First-principles data

Crystal  Space group  Functional  Result
Zn3AsI3  Pm  r2SCAN+rVV10 shifted to the HSE06 gap  static refractive index n(0) 2.37; electronic contribution to the dielectric constant 5.64; refractive index at 589 nm 2.54; long-wavelength birefringence 0.011; birefringence at 589 nm 0.031; photon energy at which the direct absorption coefficient reaches 1 μm⁻¹ 2.66 eV
Ca$_2$Ag$_4$ZnGa$_3$  P$\bar{4}$m2  r²SCAN  n(Ga 4p) per atom summed over filled states 2.8; centre of gravity of the occupied Ga 4p states with respect to the Fermi energy -2.44 eV